Calculated properties

In-Ga-Zn oxide (amorphous, 1:3:6 metal atomic ratio), Ga atom (bonded to 4 O; to 5 O without the defect; 2.17 Å from the defect) at an O vacancy (charge +2; the missing O was bonded to 1 In, 1 Ga and 2 Zn; nearest metals Ga at 2.2 Å, Zn at 2.2 Å, Zn at 2.3 Å, In at 2.5 Å and Zn at 2.9 Å) by LAK on r2SCAN geometries (remark: such values missed their lab check; a learned potential made the glass) -> C_Q (e²qQ/h) of ⁷¹Ga 20.9 MHz
out-diffusion of H at the ferromagnetically ordered Co(0001) surface, H adlayer at 10.5 at./nm² (5 at./cell), only the most weakly held atom starting below the surface, from its energetically preferred site within a depth of 2.15 Å to its preferred surface site by r2SCAN+rVV10 on rescaled rev-vdW-DF2 geometries (remark: not checked against measurements) -> overall activation energy (no ZPE) 0.18 eV
α-Al2O3 (space group R-3c), Hf on Al's site next to a vacancy of Al, charge +2, spin 2, about C1 symmetry, nucleus: O with 4 Al at 1.87 to 1.98 Å, 4.84 Å from the atom with the most spin by PBEsol on HSE06 geometries (remark: the ground state is unsure) -> isotropic hyperfine parameter a for ¹⁷O -5.12 MHz, anisotropic ¹⁷O hyperfine coupling constant b (A∥ = a + 2b) -6.46 MHz, quadrupolar coupling constant χ of oxygen-17 3.08 MHz, ∫(ρ↑ − ρ↓) dV over the atom's Voronoi cell 0.158 electrons
In-Ga-Zn oxide (amorphous, 3:1:1 metal atomic ratio), O atom (bonded to 3 In and 1 Ga at 2.03 to 2.26 Å), non-defective cell, melt-quench realization 6 by HSE06 on r2SCAN geometries (remark: such values missed their lab check; a learned potential made the glass) -> ¹⁷O NMR quadrupolar coupling parameter C_Q -1.37 MHz
ZrB2 (space group P6/mmm), additional atom of gold, in a B site, the original B pushed off it by r2SCAN -> Au magnetic moment 0 μB, defect relaxation volume 30.4 Å3, shortest Au-B interatomic distance 2.09 angstrom, shortest Au-Zr interatomic distance 2.68 angstrom
wurtzite AlN(0001) film sandwiched between O-terminated IrO2(101) electrodes under short-circuit conditions, 8 cation planes thick, rutile IrO2 strained to fit the film, single domain, polarized from bottom to top, with one N vacancy in the outermost layer at the top interface, one per 50 Å², neutral cell by spin-polarized r2SCAN+rVV10 on geometries relaxed without spin (remark: not checked against measurements; an electrode reconstructed) -> vacancy creation energy referred to N2 at 0 K, with no correction 3.77 eV
SiH4 adsorbed on (CH3)3CN-precovered Mo(321) with 3.0 (CH3)3CN per nm², periodic surface cell of 1.67 square nanometres by optB88-vdW//rev-vdW-DF2 (remark: the same calculation in rev-vdW-DF2 missed its lab check on clean surfaces; the layer rearranges into a higher form than its reference, and a lower one may exist; an adsorbed state may be short-lived; it may split as it lands; the layer has a lower arrangement that the search missed; the search may have missed a lower arrangement of the layer) -> E_ad (negative = bound) -0.93 eV
ferroelectric orthorhombic HfO2, (Zr_Hf–Ti_Hf) defect complex, charge +1, spin 1/2, about C1 symmetry, nucleus: Ti with 7 O at 1.88 to 2.27 Å, part of the defect, 2.15 Å from the atom with the most spin by r2SCAN on HSE06 geometries (remark: not checked against measurements; a lower, rearranged state exists; the electron may be partly the host's own) -> quadrupole coupling constant eQV_zz/h for titanium-47 31.0 MHz
Mn substituting for Ru at the Σ5 (210)[001] symmetric tilt grain boundary in RuAl with the CsCl structure, solute on the Ru site 0.5 Å away from the interface plane, boundary area of 1.19 nm² per solute atom by r2SCAN (remark: not checked against measurements) -> impurity segregation energy with respect to a substitutional lattice site in bulk RuAl (negative if bound) -0.03 eV
alpha-quartz SiO2 (space group P3221), Cd on Si's site, charge +1, spin 3/2, about C1 symmetry, nucleus: O with 1 Si at 1.67 Å and 1 Cd at 2.36 Å, 2.78 Å from the atom with the most spin, mean of 2 alike by HSE06 (remark: a lower, rearranged state exists) -> oxygen-17 hyperfine interaction tensor eigenvalue closest to zero 27.4 MHz, principal component of A(¹⁷O) with the second-largest magnitude 27.8 MHz, oxygen-17 hyperfine interaction tensor eigenvalue farthest from zero -104 MHz, core-polarization contribution to the ¹⁷O isotropic hyperfine coupling constant 36.7 MHz
bare θ-TaN(0001), ending in Ta, surface Ta atom (bonded to H and 3 N; level with the adsorbate-free surface's top heavy atom) beside reacted MeOH (split into CH3O (on Ta) and H (on Ta)), coverage 1.12 per nm² by RPBE ΔSCF on r2SCAN+rVV10 geometries (remark: its lab check passed, but had no case like this; the surface is metastable, as it has a lower form; its calibration, in a metal, may not carry over; other products may be lower) -> Ta 4f7/2 BE (vs. E_F, one-point calibration to experiment) 22.53 eV
hydrogen-free diamond(100) (2×1) symmetric-dimer surface, surface C atom (bonded to 3 C, and to Al of the adsorbate; 0.1 Å above the adsorbate-free surface's top heavy atom) beside reacted AlMe2Cl (split into CH2AlCl (on C), CH3 (on C) and H (on C)), surface coverage 0.99 nm⁻² by r2SCAN ΔSCF on r2SCAN+rVV10 geometries (remark: its lab check passed, but had no case like this; other products may be lower) -> BE(C 1s) relative to E_vac of the surface prior to adsorption (single-line experimental calibration) 289.50 eV, binding energy offset of the carbon 1s photoemission peak from the substrate's own peak -1.45 eV, ΔBE_initial(C 1s) vs. substrate peak -1.26 eV, final-state relaxation term in BE(C 1s) − BE(substrate C 1s) -0.19 eV
oxygen diffusion along the CSL heterointerface of Ir(111) and β-phase Si3N4(0001), lattices matched 25:3 by surface cells, in-plane rotation 30°, Si3N4 lattice strained to fit by 3.2% and 3.2% by PBEsol (remark: the same calculation in r2SCAN missed its lab check; an idealized interface; metastable, as the host can rebuild around the defect; some host atoms leave their sites in the lowest form) -> activation energy for diffusion along [-101] (including any defect formation energy) 2.31 eV, activation energy for diffusion along [1-21] (including any defect formation energy) 2.31 eV, activation energy in the easiest direction minus the bulk value -0.34 eV, segregation-corrected activation energy difference, Q_gb + E_seg − Q_bulk (easiest direction) -4.19 eV
clean (111) surface of rhodium, C atom (bonded to 3 H and Pt; one of 2 alike) of intact adsorbed Pt(MeCp)Me3, surface coverage 1.01 nm⁻² by RPBE ΔSCF on r2SCAN+rVV10 geometries (remark: not checked against measurements; partly dissociated, with a bond stretched by over 18%) -> C 1s binding energy plus the adsorbate-free surface's work function, minus the 1s binding energy of C bonded to 3 H and Pt in gas-phase Pt(MeCp)Me3 -1.07 eV
hydroxylated monoclinic ZrO2(-111) (bridging OH density 4.5 nm⁻²), band of the symmetric Mo-O stretch of O bonded to Mo and Zr (one mode per cell) at the reacting site after the step O-H* + MoO2Cl2 → O-MoO2Cl* + HCl, slab model with a cell area of 1.3 nm² by r2SCAN+rVV10 (remark: such values missed their lab check in r2SCAN+rVV10; the product may have lower forms) -> harmonic wavenumber 876 cm-1, ω_harm (D in place of H) 876 cm-1
N diffusion along the Σ7 (21-30)[0001] symmetric tilt grain boundary in hcp Ru by r2SCAN (remark: this method missed its lab check) -> energy of the segregated solute minus that at its most stable site in bulk Ru -1.74 eV
non-crystalline InGaZnO4, O atom (bonded to 1 Ga and 3 Zn; 3.20 Å from the defect) at an O vacancy with one H 3.5 Å away (charge -1; as H on metal; the missing O was bonded to 3 In and 1 Zn; the metals nearest to the vacant site are Zn at 1.5 Å, Zn at 1.7 Å, Zn at 1.8 Å, Zn at 2.4 Å and Zn at 3.2 Å) by HSE06 on r2SCAN geometries (remark: such values missed their lab check; a learned potential made the glass; metals trap two of the electrons, and in HSE06 such forms are almost never as stable as charge +1; includes a lasting rearrangement of the glass) -> ¹⁷O NMR quadrupolar coupling parameter C_Q 1.67 MHz
reaction SiCH3* → CH3* + Si* on Si-terminated IrSi(011) (axes b < a < c) precovered with 12.7 Si per nm², periodic surface cell of 1.57 square nanometres by optB88-vdW//rev-vdW-DF2 (remark: the same calculation in rev-vdW-DF2 missed its lab check on clean surfaces' barriers; the surface itself rearranges) -> reaction barrier measured from the adsorbed reactant 1.58 eV, reverse activation energy relative to the separately adsorbed products 1.84 eV
the aqueous cleavage of the Si-N bond of SiF3-N(CH3)2 (a cluster model of SiCN) by OH⁻, 3 further explicit waters, etchant at 1 mol/L, associative path by ωB97M-V/SMD//B3LYP-D4 (remark: this method missed its lab check) -> ΔG(separated reactants → adduct IM3) at 25 °C -77.9 kJ/mol, Gibbs free energy of the product complex relative to the separated reactants at 25 °C -116.7 kJ/mol
reaction Si2H6* → SiH3SiH2* + H* on Si-terminated MnP-type RhSi(011) (axes b < a < c) precovered with 12.6 Si per nm², periodic surface cell of 1.58 square nanometres by harmonic transition-state theory on RPBE//rev-vdW-DF2 (remark: the search may have missed a lower arrangement of the layer; the reactant is unbound in this method, so this means little) -> log10(k_f/s⁻¹) at 200 °C 8.1, log10(k_f/s⁻¹) at 300 °C 8.7, log10(k_f/s⁻¹) at 400 °C 9.1
polar orthorhombic (space group No. 29) ZrO2 with Mg on 3.12% of cation sites, compensating V_O on 1.56% and uncompensated V_O on 1.56% of O sites, unstressed, one Zr31MgO62 special quasi-random structure, single-domain, long axis labelled 1, positive 3 along the polarization relative to the fluorite parent phase by LDA (remark: not checked against measurements) -> piezoelectric coefficient d33 -4.2 pm/V, piezoelectric coefficient d31 0.5 pm/V, piezoelectric coefficient d32 -2.9 pm/V, piezoelectric coefficient d15 -1.3 pm/V, piezoelectric coefficient d24 10.9 pm/V, effective piezoelectric coefficient d33,f of a clamped film along c -5.06 pm/V
ZnSe, V_Zn defect, ground-state configuration in each charge state by HSE06 (remark: a charge isn't stable at this strain; not checked against measurements) -> Fermi level above E_V at which the stable charge state changes between -1 and -2, for a hydrostatic volume change of +1.5% 0.693 eV, (-1/-2) transition level above the valence band maximum under +2% biaxial (001) in-plane strain, for the lowest-energy orientation 0.608 eV, defect level E(-1/-2) − E_v in the most stable orientation, uniaxially stressed along [110] to -1% strain 0.651 eV, defect level E(-1/-2) − E_v in the most stable orientation, uniaxially stressed along [110] to +1% strain 0.671 eV
In-Ga-Zn oxide (amorphous, 5:1:6 metal atomic ratio), O atom (bonded to 1 In and 3 Zn; 2.97 Å from the defect) at an O vacancy with one H 2.6 Å away (charge -1; as H on metal; the missing O was bonded to 2 In and 2 Zn; the metals nearest to the vacant site are In at 1.6 Å, In at 1.9 Å, Zn at 2.6 Å, Zn at 2.7 Å and Zn at 2.9 Å) by r2SCAN (remark: not checked against measurements; a learned potential made the glass; it may ionize in a larger cell; metals trap two of the electrons, and in HSE06 such forms are almost never as stable as charge +1; without the cell's charged background, about 0.2 eV higher per unit of positive charge; with the core hole its sign may differ) -> O 1s XPS binding energy shift (initial-state approximation) referenced to the mean of all O sites in the defect-free film -0.29 eV, O 1s binding energy shift without final-state effects, relative to the same atom in the absence of the defect -0.29 eV
bare InAs(001)-β2(2×4), reaction Zn(C2H5)2(g) → ZnC2H5* + C2H5* (dissociative adsorption) at the two atoms of one dimer (bare As and bare As), top dimer, 2.96 nm² surface cell by r2SCAN+rVV10 (remark: not checked against measurements) -> binding energy before reaction (negative if bound) -0.76 eV, reaction energy with the separated reactants as the zero of energy, to the product -1.53 eV